Simulation summary

crystal, symmetry, case, method, calculated energy band gap [eV]
CsNa2SbSe4, I-42m, uniaxial [100] strain of +1.6%, PBEsol, 1.52